Computed values

CuTeCl₅ (P4/n, #85); AMSET without the carriers' screening of phonons (r2SCAN's bands fitted to HSE06's, with spin-orbit coupling); polar optical phonon (POP) fraction of intrinsic electron scattering at 300 K 95 %; n-type power factor anisotropy at 300 K (AMSET, best-axis peak over worst-axis value at the same doping) 81.4; AMSET-calculated best-axis power factor (PF) at 300 K, maximized over electron concentration 15.0 μW/(cm K²); σ (AMSET, ne = 10¹⁹ cm⁻³, T = 300 K) 18 S/cm; electron mobility at n = 10¹⁹ cm⁻³ and 300 K (AMSET) 11 cm²/(V s)